Task: estimate the r2SCAN result for In substituting for Ir (In_Ir) in RuIr [R3̄m] (sublattice concentration 1/16).
Answer: density of states within about 0.4 eV of the Fermi level 0.925 states/eV per atom

Q: What does PBE give for Al substituting for Zn (Al_Zn) in Zn₂La [Fd3̄m] (with 25% aluminum)?
A: The density of states within about 0.4 eV of the Fermi level is 0.633 states/eV per atom.

Task: estimate the TPSS result for W substituting for Zr (W_Zr) in Hf₂ZrC₃ [P3̄m1] (sublattice concentration 1/4).
Answer: density of states within about 0.4 eV of the Fermi level 0.201 states/eV per atom

Task: estimate the rev-vdW-DF2 result for TiTaSiGe [Pmm2].
Answer: density of states within about 0.4 eV of the Fermi level 0.520 states/eV per atom, shear modulus (Hill average) 60.40 GPa and Young's modulus (Hill average) 159.8 GPa

Task: estimate the optB88-vdW result for a neutral Al-on-Sc antisite in Sc2Ta2Al3 [Cmmm] (28-atom cell).
Answer: density of states within about 0.4 eV of the Fermi level 0.544 states/eV per atom

Q: What does PBEsol give for LuNi₄As₂ [P4₂/mnm]?
A: The density of states within about 0.4 eV of the Fermi level is 0.708 states/eV per atom.

Task: estimate the PBE result for Hf₂CN [P4/mmm].
Answer: density of states within about 0.4 eV of the Fermi level 0.225 states/eV per atom and energy of mixing from HfN and HfC in the Fm-3m structure -66.89 meV/atom

Task: estimate the r2SCAN+rVV10 result for Bi substituting for S (Bi_S) (next to 3 Mo) in MoZrS₄ [P6̄m2] (sublattice concentration 1/16).
Answer: density of states within about 0.4 eV of the Fermi level 0.330 states/eV per atom

Q: What does PBE give for Fe substituting for Al (Fe_Al) in Ti₃W₃Al₂C₄ [P3̄m1] (with 25% iron)?
A: The density of states within about 0.4 eV of the Fermi level is 0.414 states/eV per atom, the spin polarisation near the Fermi level is -2.71 %, the net spin moment of the cell is 1.552 μB and the largest spin moment on one atom is 1.864 μB.

Task: estimate the PBEsol result for a neutral N vacancy (site 2 of 2) in Hf2NbN3 [Immm] (30-atom cell).
Answer: density of states within about 0.4 eV of the Fermi level 0.363 states/eV per atom

Q: What does LDA give for ScTaPb₄ [F222]?
A: The density of states within about 0.4 eV of the Fermi level is 0.604 states/eV per atom.

Task: estimate the RPBE result for O substituting for N (next to 1 Hf and 5 Ti) in HfTi3N4 [Cmmm] (25% O).
Answer: density of states within about 0.4 eV of the Fermi level 0.377 states/eV per atom

Q: What does PBEsol give for TiMoSi₄ [F222]?
A: The density of states within about 0.4 eV of the Fermi level is 0.372 states/eV per atom.

Task: estimate the PBEsol result for Ge2SiC [P3m1].
Answer: density of states within about 0.4 eV of the Fermi level 0.191 states/eV per atom

Task: estimate the PBE result for Ge₆SiC [P3m1].
Answer: density of states within about 0.4 eV of the Fermi level 0.099 states/eV per atom

Task: estimate the PBE result for Pb substituting for Ga (Pb_Ga) in Li₂AuGa [F4̄3m] (with 25% lead).
Answer: density of states within about 0.4 eV of the Fermi level 0.273 states/eV per atom